Simulation summary

crystal	space group	case	theory	remark	result
orthorhombic Fe2PtPd(110)	Pmmm	film thickness 8.7 Å	GGA-PBEsol	-	nearest-neighbor distance averaged over all atoms 2.596 Å; z_max − z_min of the slab's atomic positions 6.506 Å; shortest interatomic distance d_min 2.587 Å
InAlO3	C2/m	(100) surface, 6.3 Å film	GGA-PBE	doubtful: it includes the strain energy of another functional's geometry	γ_surf 0.3 J m⁻²
tetragonal HfCoNiSi2(100)	I-4m2	film thickness 7.5 Å	GGA-PBE	-	nearest-neighbor distance averaged over all atoms 2.321 Å; z_max − z_min of the slab's atomic positions 6.022 Å; shortest interatomic distance d_min 2.203 Å
trigonal W2Ta(10-10)	P-3m1	film thickness 3.9 Å	r2SCAN meta-GGA	-	E_vac − EF 4.4 eV
Sn2SSe3	-	sheet	HSE03	-	theoretical band gap Eg 1.4 eV
chalcopyrite copper gallium diselenide(110)	I-42d	film thickness 9.8 Å	GGA-PBEsol	-	nearest-neighbor distance averaged over all atoms 2.361 Å; z_max − z_min of the slab's atomic positions 8.660 Å; shortest interatomic distance d_min 2.303 Å
cubic K2TaNbO6	Fm-3m	neutral potassium vacancy, 30-atom host supercell, chemical potentials taken from the elemental phases	SevenNet-l3i5 (machine-learned potential)	-	formation energy 4.0 eV
TiSi2O6	C2	-	GGA-PBEsol	-	ε∞ (isotropic average) 2.887; direction-averaged n(0) 1.699
monoclinic Si5C2Ge3	Cm	indium-for-silicon substitution (site 2 of 5), substitution level 1/15	GGA-PBEsol	-	DOS within ~0.4 eV of EF 0.140 states/eV per atom
Bi2Sb2Se3Te3	-	neutral Se-on-Sb antisite (3-fold site) in a sheet, 20-atom cell, from the pure elements	GGA-PBEsol	-	formation energy 1.2 eV
rhombohedral MnTiI6	R3	-	rev-vdW-DF2	doubtful: the gap is so narrow that the bands may be inverted	CBM effective mass 0.78 mₑ
trigonal B6N3Sb2P	P31m	-	r2SCAN+SOC	-	DOS within ~0.4 eV of EF 0.117 states/eV per atom
hafnium monosilicide	-	(100) slab, ≈10 Å thick, Hf → Pt substitution at the outermost Hf sites	HSE03	-	theoretical band gap Eg 0.0 eV
tetragonal CdHg2ZnTe4	I-4	bismuth-for-cadmium substitution, substitution level 1/4	r2SCAN+D4+SOC	doubtful: it includes the strain energy of another functional's geometry	substitutional energy 2.2 eV
rhombohedral In3AlO6	R3	cadmium-for-indium substitution (site 3 of 3), substitution level 1/12	r2SCAN meta-GGA	-	length of lattice vector a 5.338 Å; cell parameter along the c axis 14.13 Å; average nearest-neighbor distance at the 6-coordinate dopant site 2.296 Å; relative change in mean atomic volume 0.461 %
tetragonal Sc3InAlN5(110)	I4mm	film thickness 8.9 Å	DFT-LDA	-	theoretical band gap Eg 0.8 eV
AgPb	-	(110) slab, ≈13 Å thick, Ag → Hg substitution at the outermost Ag sites	GGA-PBE	-	E_vac − EF 4.1 eV
monoclinic CsRb3Se6	Cm	-	GGA-PBEsol	-	atomic volume 33 A^3/atom
tetragonal YTeF(100)	P4/nmm	film thickness 12.2 Å	LAK	-	ionization potential (IP) 4.8 eV
monoclinic GeSiO4	P2/c	-	PET-OMAD-S (machine-learned potential)	-	atomic volume 8 A^3/atom
tetragonal Ti5Se4	I4/m	neutral interstitial carbon, 27-site supercell	r2SCAN meta-GGA	-	DOS within ~0.4 eV of EF 0.633 states/eV per atom
trigonal ZrPCl	P3m1	selenium-for-chlorine substitution, (0001)-oriented, in-plane biaxial strain of +2.4%, 1 of 9 sites doped	PBE+D3(BJ)	-	theoretical widest DOS gap near the Fermi level EF 1.373 eV; theoretical energy gap between occupied and unoccupied states 0.000 eV
yttrium oxyiodide	-	fluorine-for-oxygen substitution in a sheet, substitution level 1/8	GGA-PBE	doubtful	E_vac − EF 2.8 eV
monoclinic BaSrSi4	P2/m	arsenic-for-silicon substitution (site 1 of 2), substitution level 1/16	GGA-PBEsol	-	length of lattice vector a 5.121 Å; lattice constant b 4.045 Å; cell parameter along the c axis 6.940 Å; average nearest-neighbor distance at the 3-coordinate dopant site 2.507 Å; relative change in mean atomic volume 0.616 %